Computed values

According to DFT (PBEsol), WGe3O8 (C2) has an average distance from the Ge site to its 4 nearest neighbors of 1.770 Å.
At the DFT (PBEsol) level, Ge3CO8 (C2) shows an average distance from the Ge site to its 4 nearest neighbors of 1.765 Å.
According to DFT (PBE), GeCO4 (C2) has an average distance from the Ge site to its 4 nearest neighbors of 1.770 Å.